formula, space group, theory, result
LaMgIn₆, "P4/mmm, No. 123", r2SCAN, elastic constant C11 58.0 GPa; elastic constant C12 47.1 GPa; elastic constant C13 40.2 GPa; elastic constant C33 68.9 GPa; elastic constant C44 18.1 GPa; elastic constant C66 2.2 GPa
BiCoSe, Pmn21, r2SCAN, main component V_zz of the EFG tensor at Bi 81.1 ×10²¹ V/m²; η of the EFG at Bi 0.47; size of the Bi NMR quadrupolar coupling C_Q 828 MHz; highest ν_NQR(Bi) 135 MHz; main component V_zz of the EFG tensor at Co -1.01 ×10²¹ V/m²; η of the EFG at Co 0.65
Pd6AuIn, C2/m, r2SCAN, ε_2 at 3 eV excluding the intraband (Drude) term 10; ε_2 at 5 eV excluding the intraband (Drude) term 5.3
SnP, "I4mm, No. 107", r2SCAN, mean Bader charge on tin atoms 0.90 e; mean Bader charge on phosphorus atoms -0.90 e
Ba₂NiIr, "R3m, No. 160", r2SCAN+rVV10, volume scaling exponent of the magnetic moment -1.51; bulk modulus 18.5 GPa
Fe₄Ni₇Cu, "P1̄, No. 2", r2SCAN, Fe–Ni nearest-neighbor distance 2.42 angstrom; Ni–Cu nearest-neighbor distance 2.49 angstrom
YScCS, "R3m, No. 160", HSE06, calculated E_g^dir 0.97 eV; bandgap calculated with spin–orbit coupling (SOC) 0.36 eV; calculated minimum vertical band gap in the presence of SOC 0.96 eV
Ca₂TaWN₅, "Cmc2₁, No. 36", r2SCAN shifted to the HSE06 gap, static refractive index n(0) 2.63; high-frequency dielectric constant 6.92; 589 nm refractive index 2.83; birefringence in the long-wavelength limit 0.260; Δn at 589 nm 0.372; photon energy hν at the 1 per micron onset of direct absorption 2.73 eV
Y2Pt3ZnSi4, P-4m2, r2SCAN, optical reflectivity R at 450 nm 42 %; optical reflectivity R at 550 nm 40 %; optical reflectivity R at 633 nm 44 %; optical reflectivity R at 650 nm 45 %
BaMg₆Al₂, "P4/mmm, No. 123", r2SCAN, size of the Al NMR quadrupolar coupling C_Q 2.97 MHz; highest ν_NQR(Al) 0.891 MHz
Tl₄Tb₃YS₈, "R3̄m, No. 166", r2SCAN+rVV10 shifted to the HSE06 gap, static refractive index n(0) 2.58; high-frequency dielectric constant 6.65; 589 nm refractive index 2.75; birefringence in the long-wavelength limit 0.074; Δn at 589 nm 0.093; photon energy hν at the 1 per micron onset of direct absorption 3.24 eV
NaPbClF₂, "Cmcm, No. 63", r2SCAN shifted to the HSE06 gap, static refractive index n(0) 1.79; high-frequency dielectric constant 3.20; 589 nm refractive index 1.83; birefringence in the long-wavelength limit 0.047; Δn at 589 nm 0.055; Abbe number (ν_d) 30
Ta₂NbB₂, "P4/mbm, No. 127", r2SCAN, shortest B–B distance 1.87 angstrom; Ta–B nearest-neighbor distance 2.45 angstrom; Nb–B nearest-neighbor distance 2.52 angstrom
La₃Ir₅Al₆, "Pmmn, No. 59", r2SCAN, occupation n_3p per Al atom 2.0; band center ε_3p − E_F of occupied Al states -3.59 eV
ZnZrNb₂O₈, "P2, No. 3", r2SCAN, electron effective mass m_e* at 15° to [101̄] 1.8 mₑ; electron effective mass m_e* at 18° to [101] 2.5 mₑ; b-axis electron effective mass 5.7 mₑ
Ni₅IrCu₂, "Immm, No. 71", r2SCAN, total magnetic moment per atom 0.48 μB per atom
SrCu₄Al₈, "I4/mmm, No. 139", r2SCAN, optical reflectivity R at 450 nm 71 %; optical reflectivity R at 550 nm 66 %; optical reflectivity R at 633 nm 65 %; optical reflectivity R at 650 nm 65 %
Ba₃TaP₃O, "Pnma, No. 62", r2SCAN + spin-orbit coupling, magnitude of the valence-band spin splitting 0.00 meV; VB spin-splitting coefficient α 0.00 eV Å; magnitude of the conduction-band spin splitting 0.00 meV; conduction-band spin-splitting constant α 0.00 eV Å
K₂RhF₆, "P3̄m1, No. 164", r2SCAN + spin-orbit coupling, MCA constant -6.43 MJ/m³; magnetocrystalline anisotropy energy -5.2 meV per magnetic atom
LaAuGa₂Al, "Imm2, No. 44", r2SCAN, real relative permittivity (n² − k²) at 633 nm -1.6; dielectric loss factor ε″ at 633 nm wavelength 28
Y₄AgIn₃, "P4/mmm, No. 123", r2SCAN, (ρλ)_max (worst transport axis) 24.5 ×10⁻¹⁶ Ω m²
Au₄Sn₃, "I4̄3d, No. 220", r2SCAN, bandgap calculated with spin–orbit coupling (SOC) 0.00 eV
Ca3Ni4Ge2, C2/m, r2SCAN, formation energy -0.43 eV per atom
VFeCoGe, "F4̄3m, No. 216", r2SCAN, bare intraband plasma frequency ħω_p 2.01 eV; lowest plasmon energy 21.53 eV; interband absorption onset energy 0.41 eV; solar energy absorption of an opaque layer 42 %; luminous transmittance T_lum for a 10 nm thin film 8 %; absorptive part ε_2 of the interband dielectric function averaged from 800 to 2500 nm 19
BaCaAg3, Cmcm, r2SCAN, calculated energy gap 0.00 eV
Zr₈C₃Sb₂N₃, "P3̄m1, No. 164", r2SCAN, main component V_zz of the EFG tensor at Sb -19.1 ×10²¹ V/m²; η of the EFG at Sb 0.00; size of the Sb NMR quadrupolar coupling C_Q 250 MHz; highest ν_NQR(Sb) 75.1 MHz
Pt₉Zn₂Ga, "P4/mmm, No. 123", r2SCAN, occupation n_5d per Pt atom 9.0; band center ε_5d − E_F of occupied Pt states -3.37 eV; occupation n_3d per Zn atom 10; band center ε_3d − E_F of occupied Zn states -7.06 eV; occupation n_4s per Ga atom 1.3; band center ε_4s − E_F of occupied Ga states -6.86 eV
YSc₃Ga₂, "Pmc2₁, No. 26", r2SCAN, Curie point T_c 311 K; mean-field ordering temperature 376 K; Weiss constant θ 372 K; magnon band width 237 meV
NdOs₄As₁₂, "Im3̄, No. 204", r2SCAN, ε_2 at 3 eV excluding the intraband (Drude) term 18; ε_2 at 5 eV excluding the intraband (Drude) term 16
PbPdIrO₆, "P3̄1c, No. 163", r2SCAN, effective mass of electrons 15.00 mₑ
Rb₂ZnSe₂, "Ibam, No. 72", HSE06, calculated E_g^dir 3.20 eV; bandgap calculated with spin–orbit coupling (SOC) 3.08 eV
Ca2Pd5Zn4, Fmmm, r2SCAN, elastic constant C11 151 GPa; elastic constant C12 52.0 GPa; elastic constant C13 77.1 GPa; elastic constant C22 112 GPa; elastic constant C23 70.6 GPa; elastic constant C33 150 GPa